compound & space group & case & method & mean width of the phonons, as a share of their frequency, at 300 K by the Boltzmann equation in r2SCAN, with one element's mass changed [%] & share of the lattice thermal conductivity that is tunnelling between modes at 300 K by the Boltzmann equation in r2SCAN, with one element's mass changed [%] & share of the heat-carrying phonons' scattering that is by four-phonon collisions at 300 K by the Boltzmann equation in r2SCAN, with one element's mass changed [%] & free path beyond which half of the heat is carried at 300 K by the Boltzmann equation in r2SCAN, with one element's mass changed [nm] \\
\hline
CaMn$_2$Bi$_2$ & P$\bar{3}$m1 & temperature: 300, mass of: Bi, mass: 74.9 & Boltzmann equation in r2SCAN, with Bi's mass set to 74.9 & 1.73 & 3.41 & 9.6 & 24.4 \\
zinc blende TlP & - & temperature: 300, mass of: P, mass: 74.9 & Boltzmann equation in r2SCAN, with P's mass set to 74.9 & 0.50 & 1.00 & 46.0 & 273.3 \\
Sc$_2$SiTe & R$\bar{3}$m & temperature: 300, mass of: Te, mass: 45.0 & Boltzmann equation in r2SCAN, with Te's mass set to 45 & 0.60 & 1.00 & 13.0 & 33.4 \\
spinel CoCr2O4 & Fd-3m & temperature: 300, mass of: Cr, mass: 27.0 & Boltzmann equation in r2SCAN, with Cr's mass set to 27 & 0.50 & 2.00 & 4.0 & 151.9 \\